PBEsol run on orthorhombic PtPdSi2 [Pmn21], on the lattice of PtNiSi2 finished: average nearest-neighbour interatomic distance = 2.385 Å, mean distance d_avg of the 10 nearest atoms from the Pd site = 2.578 Å
PBE run on Pd [Fm-3m] finished: average nearest-neighbour interatomic distance = 2.788 Å, lattice constant a = 3.943 Å, mean distance d_avg of the 12 nearest atoms from the Pd site = 2.788 Å; vs experimental value: a = 3.89 Å (fcc)
PBE run on rhombohedral Ge5Si2C3 [R3m], +3.6% shear strain between [0001] and [11-20] finished: average nearest-neighbour interatomic distance = 2.064 Å, minimum first-shell distance around Si = 1.889 Å, longest center-to-vertex distance in the Si coordination polyhedron = 2.079 Å
PBE run on tetragonal Bi2O2S [I4/mmm], on the lattice of Bi2O2Se finished: average nearest-neighbour interatomic distance = 2.543 Å, mean distance d_avg of the 20 nearest atoms from the S site = 3.579 Å
PBEsol run on trigonal In3GaAl2Sb6 [P3m1], -1.5% biaxial strain in the (11-20) plane, other dimensions held finished: average nearest-neighbour interatomic distance = 2.675 Å, minimum first-shell distance around Al = 2.626 Å, longest center-to-vertex distance in the Al coordination polyhedron = 2.686 Å
PBEsol run on hexagonal-diamond Ge, +2.4% uniaxial strain along [11-20], other dimensions held finished: average nearest-neighbour interatomic distance = 2.471 Å, minimum first-shell distance around Ge = 2.471 Å, longest center-to-vertex distance in the Ge coordination polyhedron = 2.485 Å
PBE run on trigonal CdZnSSe [P3m1], +1.12% shear strain between [0001] and [11-20] finished: average nearest-neighbour interatomic distance = 2.486 Å, minimum first-shell distance around Se = 2.477 Å, longest center-to-vertex distance in the Se coordination polyhedron = 2.620 Å
PBEsol run on tetragonal TiCrN2 [P4/mmm], +2.4% biaxial strain in the (110) plane, other dimensions held finished: average nearest-neighbour interatomic distance = 2.079 Å, minimum first-shell distance around N = 2.079 Å, longest center-to-vertex distance in the N coordination polyhedron = 2.129 Å
PBEsol run on hexagonal HfTiN2 [P-6m2], -3% biaxial strain in the (11-20) plane, other dimensions held finished: average nearest-neighbour interatomic distance = 2.101 Å, minimum first-shell distance around Hf = 2.157 Å, longest center-to-vertex distance in the Hf coordination polyhedron = 2.180 Å
r2SCAN run on orthorhombic KScSn2O6 [Amm2], on the lattice of KScTi2O6 finished: average nearest-neighbour interatomic distance = 2.028 Å, mean distance d_avg of the 4 nearest atoms from the Sn site = 1.942 Å
r2SCAN run on monoclinic Cu2PbO2 [C2/c], -2.25% biaxial strain in the (010) plane, other dimensions held finished: average nearest-neighbour interatomic distance = 1.922 Å, minimum first-shell distance around Pb = 2.264 Å, longest center-to-vertex distance in the Pb coordination polyhedron = 2.443 Å
PBE run on Sb3GaSe4Te2, sheet, +3% biaxial strain in its plane finished: average nearest-neighbour interatomic distance = 2.730 Å, thickness t measured between outermost atomic centres = 7.556 Å, minimum first-shell distance around Ga = 2.459 Å, longest center-to-vertex distance in the Ga coordination polyhedron = 3.831 Å
PBEsol run on PbO, sheet, +1% uniaxial strain along a shortest lattice vector finished: average nearest-neighbour interatomic distance = 2.313 Å, thickness t measured between outermost atomic centres = 2.397 Å, minimum first-shell distance around Pb = 2.313 Å, longest center-to-vertex distance in the Pb coordination polyhedron = 2.324 Å, lateral strain ε_lat (in-plane) = -1.016 %
LDA run on hexagonal Ti6InPb [P-6m2], -3% biaxial strain in the (11-20) plane, other dimensions held finished: average nearest-neighbour interatomic distance = 2.766 Å, minimum first-shell distance around In = 2.814 Å, longest center-to-vertex distance in the In coordination polyhedron = 2.897 Å
PBE run on trigonal InBP2 [P3m1], on the lattice of GaBP2 finished: average nearest-neighbour interatomic distance = 2.058 Å, mean distance d_avg of the 4 nearest atoms from the In site = 2.370 Å
PBE run on NbSi5C6 [P3m1], on the lattice of GeSi5C6 finished: average nearest-neighbour interatomic distance = 1.889 Å, mean distance d_avg of the 4 nearest atoms from the Nb site = 2.052 Å
PBEsol run on monoclinic PtPdTe4 [P2/m], +2% biaxial strain in the (001) plane, other dimensions held finished: average nearest-neighbour interatomic distance = 2.700 Å, minimum first-shell distance around Pt = 2.685 Å, longest center-to-vertex distance in the Pt coordination polyhedron = 2.716 Å
PBEsol run on orthorhombic LaCoAl4 [Pmma], -2.4% uniaxial strain along [001], other dimensions held finished: average nearest-neighbour interatomic distance = 2.517 Å, minimum first-shell distance around Co = 2.281 Å, longest center-to-vertex distance in the Co coordination polyhedron = 2.552 Å
PBEsol run on Sn2Ge2Se5S3, sheet, -1.2% biaxial strain in its plane finished: average nearest-neighbour interatomic distance = 2.498 Å, thickness t measured between outermost atomic centres = 3.144 Å, minimum first-shell distance around S = 2.416 Å, longest center-to-vertex distance in the S coordination polyhedron = 2.563 Å
PBEsol run on orthorhombic Na2TeO3 [Pma2], +1.5% uniaxial strain along [100], other dimensions held finished: average nearest-neighbour interatomic distance = 2.045 Å, minimum first-shell distance around Na = 2.318 Å, longest center-to-vertex distance in the Na coordination polyhedron = 2.530 Å
PBEsol run on monoclinic InBi [C2/m], on the lattice of InSb finished: average nearest-neighbour interatomic distance = 3.180 Å, mean distance d_avg of the 14 nearest atoms from the Bi site = 3.469 Å
PBE run on monoclinic Bi2CSe [Cm], on the lattice of Bi2CTe finished: average nearest-neighbour interatomic distance = 2.545 Å, mean distance d_avg of the 6 nearest atoms from the Se site = 3.213 Å
PBEsol run on trigonal Ga2AlP2Sb [P3m1], on the lattice of Ga2AlAs2Sb finished: average nearest-neighbour interatomic distance = 2.459 Å, mean distance d_avg of the 4 nearest atoms from the P site = 2.472 Å
PBEsol run on monoclinic PtCoB2 [P21/m], on the lattice of FeCoB2 finished: average nearest-neighbour interatomic distance = 1.934 Å, mean distance d_avg of the 7 nearest atoms from the Pt site = 2.136 Å
PBE+D3(BJ) run on trigonal ReSSe [P3m1], on the lattice of WSSe finished: average nearest-neighbour interatomic distance = 2.450 Å, mean distance d_avg of the 6 nearest atoms from the Re site = 2.469 Å
PBE run on tetragonal Pb2TiSnO6 [P4/mmm], on the lattice of Ca2TiSnO6 finished: average nearest-neighbour interatomic distance = 2.122 Å, mean distance d_avg of the 12 nearest atoms from the Pb site = 2.811 Å
PBEsol run on tetragonal Na2MgZnAs2 [P-4m2], +2% biaxial strain in the (001) plane, other dimensions held finished: average nearest-neighbour interatomic distance = 2.773 Å, minimum first-shell distance around Zn = 2.645 Å, longest center-to-vertex distance in the Zn coordination polyhedron = 2.645 Å
PBEsol run on tetragonal Mn6RuPtN2 [P4/mmm], +1.5% biaxial strain in the (001) plane, other dimensions held (remark: doubtful) finished: average nearest-neighbour interatomic distance = 2.067 Å, minimum first-shell distance around Mn = 1.907 Å, longest center-to-vertex distance in the Mn coordination polyhedron = 1.925 Å
PBEsol run on tetragonal MoCoNi [I4mm], on the lattice of FeCoNi finished: average nearest-neighbour interatomic distance = 2.398 Å, mean distance d_avg of the 12 nearest atoms from the Mo site = 2.510 Å
PBE run on Bi2InSbTe6, sheet, +0.5% biaxial strain in its plane finished: average nearest-neighbour interatomic distance = 3.027 Å, thickness t measured between outermost atomic centres = 7.417 Å, minimum first-shell distance around Bi = 3.028 Å, longest center-to-vertex distance in the Bi coordination polyhedron = 3.298 Å
PBEsol run on WSe2, sheet finished: average nearest-neighbour interatomic distance = 2.544 Å, thickness t measured between outermost atomic centres = 3.462 Å, lattice constant a = 3.228 Å, mean distance d_avg of the 6 nearest atoms from the W site = 2.544 Å
PBE run on rhombohedral Li3Fe3NbO8 [R-3m], +1.5% uniaxial strain along [0001], other dimensions held finished: average nearest-neighbour interatomic distance = 2.063 Å, minimum first-shell distance around Nb = 1.996 Å, longest center-to-vertex distance in the Nb coordination polyhedron = 1.996 Å